Within r2SCAN + SOC + Boltzmann transport with a constant mean free path, C14 WBe2 (P63/mmc) (r2SCAN structure) (remark: not checked against measurements) is found to have an orbital contribution to the transverse MR ratio (3-axis avg., B·λ = 100 T·nm) of 2.1 %, an orbital contribution to the transverse MR ratio (3-axis avg., B·λ = 1000 T·nm) of 79 %, a longitudinal orbital MR (three-axis average, field × mean free path = 100 T nm) of 1.1 % and a longitudinal orbital MR (three-axis average, field × mean free path = 1000 T nm) of 24 %.
YMgIn (No. 189) (r2SCAN structure) was studied in LAK + Boltzmann transport with a constant mean free path (remark: not checked against measurements), where its orbital contribution to the transverse MR ratio (3-axis avg., B·λ = 100 T·nm) equals 1.8 %, its orbital contribution to the transverse MR ratio (3-axis avg., B·λ = 1000 T·nm) equals 90 %, its longitudinal orbital MR (three-axis average, field × mean free path = 100 T nm) equals 0.45 % and its longitudinal orbital MR (three-axis average, field × mean free path = 1000 T nm) equals 10 %.
Within r2SCAN + SOC + Boltzmann transport with a constant mean free path, Au (Fm-3m) (r2SCAN structure) (remark: not checked against measurements) is found to have an orbital contribution to the transverse MR ratio (3-axis avg., B·λ = 100 T·nm) of 0.043 %, an orbital contribution to the transverse MR ratio (3-axis avg., B·λ = 1000 T·nm) of 2.7 %, a longitudinal orbital MR (three-axis average, field × mean free path = 100 T nm) of 0.083 % and a longitudinal orbital MR (three-axis average, field × mean free path = 1000 T nm) of 5.3 %.
LaRuSi3 (No. 107) (r2SCAN structure) was studied in r2SCAN + Boltzmann transport with a constant mean free path (remark: not checked against measurements), where its orbital contribution to the transverse MR ratio (3-axis avg., B·λ = 100 T·nm) equals 0.53 %, its orbital contribution to the transverse MR ratio (3-axis avg., B·λ = 1000 T·nm) equals 23 %, its longitudinal orbital MR (three-axis average, field × mean free path = 100 T nm) equals 0.13 % and its longitudinal orbital MR (three-axis average, field × mean free path = 1000 T nm) equals 4.9 %.
HgTaS2 (No. 166) (r2SCAN structure) was studied in r2SCAN + Boltzmann transport with a constant mean free path (remark: not checked against measurements; without dispersion, so weakly bound layers or chains may lie too far apart; the lattice has imaginary phonons at 295 K in one or more functionals), where its orbital contribution to the transverse MR ratio (3-axis avg., B·λ = 100 T·nm) equals 0.65 %, its orbital contribution to the transverse MR ratio (3-axis avg., B·λ = 1000 T·nm) equals 30 %, its longitudinal orbital MR (three-axis average, field × mean free path = 100 T nm) equals 0.30 % and its longitudinal orbital MR (three-axis average, field × mean free path = 1000 T nm) equals 16 %.
Within r2SCAN + SOC + Boltzmann transport with a constant mean free path, La3B2N4 (Immm) (r2SCAN structure, axes a < b < c) (remark: not checked against measurements) is found to have an orbital contribution to the transverse MR ratio (3-axis avg., B·λ = 100 T·nm) of 0.36 %, an orbital contribution to the transverse MR ratio (3-axis avg., B·λ = 1000 T·nm) of 15 %, a longitudinal orbital MR (three-axis average, field × mean free path = 100 T nm) of 0.089 % and a longitudinal orbital MR (three-axis average, field × mean free path = 1000 T nm) of 5.1 %.
Within HSE06 + Boltzmann transport with a constant mean free path, KAu4In2 (No. 140) (r2SCAN structure) (remark: not checked against measurements) is found to have an orbital contribution to the transverse MR ratio (3-axis avg., B·λ = 100 T·nm) of 7.2 %, an orbital contribution to the transverse MR ratio (3-axis avg., B·λ = 1000 T·nm) of 110 %, a longitudinal orbital MR (three-axis average, field × mean free path = 100 T nm) of 4.1 % and a longitudinal orbital MR (three-axis average, field × mean free path = 1000 T nm) of 44 %.
Lu5Si3C (No. 193) (r2SCAN structure) was studied in PBEsol + Boltzmann transport with a constant mean free path (remark: not checked against measurements), where its orbital contribution to the transverse MR ratio (3-axis avg., B·λ = 100 T·nm) equals 2.4 %, its orbital contribution to the transverse MR ratio (3-axis avg., B·λ = 1000 T·nm) equals 42 %, its longitudinal orbital MR (three-axis average, field × mean free path = 100 T nm) equals 1.0 % and its longitudinal orbital MR (three-axis average, field × mean free path = 1000 T nm) equals 15 %.
Within PBEsol + Boltzmann transport with a constant mean free path, TaRuTe4 (No. 31) (r2SCAN structure, axes a < b < c) (remark: not checked against measurements; without dispersion, so weakly bound layers or chains may lie too far apart) is found to have an orbital contribution to the transverse MR ratio (3-axis avg., B·λ = 100 T·nm) of 2.6 %, an orbital contribution to the transverse MR ratio (3-axis avg., B·λ = 1000 T·nm) of 88 %, a longitudinal orbital MR (three-axis average, field × mean free path = 100 T nm) of 1.2 % and a longitudinal orbital MR (three-axis average, field × mean free path = 1000 T nm) of 20 %.
Within PBEsol + Boltzmann transport with a constant mean free path, Ca5Pd2 (No. 15) (r2SCAN structure, axes b < c < a) (remark: not checked against measurements) is found to have an orbital contribution to the transverse MR ratio (3-axis avg., B·λ = 100 T·nm) of 4.6 %, an orbital contribution to the transverse MR ratio (3-axis avg., B·λ = 1000 T·nm) of 96 %, a longitudinal orbital MR (three-axis average, field × mean free path = 100 T nm) of 2.6 % and a longitudinal orbital MR (three-axis average, field × mean free path = 1000 T nm) of 47 %.
Ru2Si (No. 62) (r2SCAN structure, axes b < a < c) was studied in HSE06 + Boltzmann transport with a constant mean free path (remark: not checked against measurements), where its orbital contribution to the transverse MR ratio (3-axis avg., B·λ = 100 T·nm) equals 1.4 %, its orbital contribution to the transverse MR ratio (3-axis avg., B·λ = 1000 T·nm) equals 34 %, its longitudinal orbital MR (three-axis average, field × mean free path = 100 T nm) equals 0.49 % and its longitudinal orbital MR (three-axis average, field × mean free path = 1000 T nm) equals 15 %.
Ba2Cd3Bi4 (Cmce) (r2SCAN structure, axes a < c < b) was studied in r2SCAN + SOC + Boltzmann transport with a constant mean free path (remark: not checked against measurements; without dispersion, so weakly bound layers or chains may lie too far apart), where its orbital contribution to the transverse MR ratio (3-axis avg., B·λ = 100 T·nm) equals 3.8 %, its orbital contribution to the transverse MR ratio (3-axis avg., B·λ = 1000 T·nm) equals 99 %, its longitudinal orbital MR (three-axis average, field × mean free path = 100 T nm) equals 1.5 % and its longitudinal orbital MR (three-axis average, field × mean free path = 1000 T nm) equals 32 %.
Within PBEsol + Boltzmann transport with a constant mean free path, ZrCuGeAs (P4/nmm) (r2SCAN structure) (remark: not checked against measurements) is found to have an orbital contribution to the transverse MR ratio (3-axis avg., B·λ = 100 T·nm) of 4.0 %, an orbital contribution to the transverse MR ratio (3-axis avg., B·λ = 1000 T·nm) of 130 %, a longitudinal orbital MR (three-axis average, field × mean free path = 100 T nm) of 2.4 % and a longitudinal orbital MR (three-axis average, field × mean free path = 1000 T nm) of 70 %.
NbRh (No. 51) (r2SCAN structure, axes b < c < a) was studied in HSE06 + Boltzmann transport with a constant mean free path (remark: not checked against measurements), where its orbital contribution to the transverse MR ratio (3-axis avg., B·λ = 100 T·nm) equals 2.1 %, its orbital contribution to the transverse MR ratio (3-axis avg., B·λ = 1000 T·nm) equals 45 %, its longitudinal orbital MR (three-axis average, field × mean free path = 100 T nm) equals 0.50 % and its longitudinal orbital MR (three-axis average, field × mean free path = 1000 T nm) equals 8.6 %.
Within HSE06 + Boltzmann transport with a constant mean free path, Y5Ir2 (C2/c) (r2SCAN structure, axes b < c < a) (remark: not checked against measurements) is found to have an orbital contribution to the transverse MR ratio (3-axis avg., B·λ = 100 T·nm) of 4.5 %, an orbital contribution to the transverse MR ratio (3-axis avg., B·λ = 1000 T·nm) of 98 %, a longitudinal orbital MR (three-axis average, field × mean free path = 100 T nm) of 2.2 % and a longitudinal orbital MR (three-axis average, field × mean free path = 1000 T nm) of 35 %.
Within PBEsol + Boltzmann transport with a constant mean free path, Zr5NiSb3 (No. 193) (r2SCAN structure) (remark: not checked against measurements) is found to have an orbital contribution to the transverse MR ratio (3-axis avg., B·λ = 100 T·nm) of 3.1 %, an orbital contribution to the transverse MR ratio (3-axis avg., B·λ = 1000 T·nm) of 83 %, a longitudinal orbital MR (three-axis average, field × mean free path = 100 T nm) of 1.6 % and a longitudinal orbital MR (three-axis average, field × mean free path = 1000 T nm) of 22 %.
Within HSE06 + Boltzmann transport with a constant mean free path, CsCl-type RuSi (Pm-3m) (r2SCAN structure) (remark: not checked against measurements) is found to have an orbital contribution to the transverse MR ratio (3-axis avg., B·λ = 100 T·nm) of 1.8 %, an orbital contribution to the transverse MR ratio (3-axis avg., B·λ = 1000 T·nm) of 46 %, a longitudinal orbital MR (three-axis average, field × mean free path = 100 T nm) of 1.3 % and a longitudinal orbital MR (three-axis average, field × mean free path = 1000 T nm) of 20 %.
Os (No. 194) (r2SCAN structure) was studied in PBEsol + Boltzmann transport with a constant mean free path (remark: not checked against measurements), where its orbital contribution to the transverse MR ratio (3-axis avg., B·λ = 100 T·nm) equals 0.30 %, its orbital contribution to the transverse MR ratio (3-axis avg., B·λ = 1000 T·nm) equals 12 %, its longitudinal orbital MR (three-axis average, field × mean free path = 100 T nm) equals 0.073 % and its longitudinal orbital MR (three-axis average, field × mean free path = 1000 T nm) equals 2.5 %.
Within r2SCAN + Boltzmann transport with a constant mean free path, α-PdBi2 (r2SCAN structure, axes b < c < a) (remark: not checked against measurements) is found to have an orbital contribution to the transverse MR ratio (3-axis avg., B·λ = 100 T·nm) of 3.4 %, an orbital contribution to the transverse MR ratio (3-axis avg., B·λ = 1000 T·nm) of 68 %, a longitudinal orbital MR (three-axis average, field × mean free path = 100 T nm) of 1.8 % and a longitudinal orbital MR (three-axis average, field × mean free path = 1000 T nm) of 33 %.
Within HSE06 + Boltzmann transport with a constant mean free path, LuRu3B2 (No. 191) (r2SCAN structure) (remark: not checked against measurements) is found to have an orbital contribution to the transverse MR ratio (3-axis avg., B·λ = 100 T·nm) of 1.0 %, an orbital contribution to the transverse MR ratio (3-axis avg., B·λ = 1000 T·nm) of 30 %, a longitudinal orbital MR (three-axis average, field × mean free path = 100 T nm) of 0.44 % and a longitudinal orbital MR (three-axis average, field × mean free path = 1000 T nm) of 13 %.
Within r2SCAN + Boltzmann transport with a constant mean free path, LuZn2 (No. 74) (r2SCAN structure, axes a < b < c) (remark: not checked against measurements) is found to have an orbital contribution to the transverse MR ratio (3-axis avg., B·λ = 100 T·nm) of 1.1 %, an orbital contribution to the transverse MR ratio (3-axis avg., B·λ = 1000 T·nm) of 27 %, a longitudinal orbital MR (three-axis average, field × mean free path = 100 T nm) of 0.44 % and a longitudinal orbital MR (three-axis average, field × mean free path = 1000 T nm) of 10 %.
ScRhGe (No. 62) (r2SCAN structure, axes b < a < c) was studied in r2SCAN + SOC + Boltzmann transport with a constant mean free path (remark: not checked against measurements), where its orbital contribution to the transverse MR ratio (3-axis avg., B·λ = 100 T·nm) equals 0.96 %, its orbital contribution to the transverse MR ratio (3-axis avg., B·λ = 1000 T·nm) equals 29 %, its longitudinal orbital MR (three-axis average, field × mean free path = 100 T nm) equals 0.30 % and its longitudinal orbital MR (three-axis average, field × mean free path = 1000 T nm) equals 8.3 %.
Hg2Cd (No. 139) (r2SCAN structure) was studied in r2SCAN + SOC + Boltzmann transport with a constant mean free path (remark: not checked against measurements; the lattice has imaginary phonons at 295 K in one or more functionals), where its orbital contribution to the transverse MR ratio (3-axis avg., B·λ = 100 T·nm) equals 1.7 %, its orbital contribution to the transverse MR ratio (3-axis avg., B·λ = 1000 T·nm) equals 40 %, its longitudinal orbital MR (three-axis average, field × mean free path = 100 T nm) equals 1.2 % and its longitudinal orbital MR (three-axis average, field × mean free path = 1000 T nm) equals 22 %.
Within PBEsol + Boltzmann transport with a constant mean free path, TaRhSi (Pnma) (r2SCAN structure, axes b < a < c) (remark: not checked against measurements) is found to have an orbital contribution to the transverse MR ratio (3-axis avg., B·λ = 100 T·nm) of 2.6 %, an orbital contribution to the transverse MR ratio (3-axis avg., B·λ = 1000 T·nm) of 92 %, a longitudinal orbital MR (three-axis average, field × mean free path = 100 T nm) of 1.1 % and a longitudinal orbital MR (three-axis average, field × mean free path = 1000 T nm) of 24 %.